First-principles data

* methylated amorphous SiO<sub>2</sub> with 2.8 Si-CH<sub>3</sub>/nm² and 1.4 OH/nm² (model of SiOCH), (cyclopentadienyl)trimethoxohafnium adsorbed, A = 1.45 nm², P = 10 Pa: transition-state theory on r2SCAN+rVV10 (remark: not checked against measurements; one patch of a glass that a learned potential made; the slab may have a lower form) lg θ<sub>eq</sub> for molecular adsorption at 250 °C, with no reactions considered -8.0